HSEsol predicts that magnesium aluminate (#160) has a theoretical band gap of 6.74 eV. LDA predicts that Bi3SbTe6 (R3m) (on the lattice of Bi3AsTe6) has a theoretical band gap of 0.29 eV. HSE06 gives ordered Ir2Te1.25S1.75 (#1) (under biaxial strain of -2.4% in the (001) plane) a theoretical band gap of 0.57 eV. PBEsol gives SnMnTl4F12 (#166) (at p = 6 GPa) a theoretical band gap of 1.56 eV. BLYP gives ordered Rb0.5Na0.5ScS2 (#187) a theoretical band gap of 1.73 eV. TM gives Zr3InN2 (P63/mmc) (at 8 GPa) a theoretical band gap of 0.00 eV. r²SCAN predicts that InLaMg2Si (#107) has a theoretical band gap of 0.00 eV. MS2 predicts that CuAg2AsO4 (#1) has a theoretical band gap of 0.19 eV.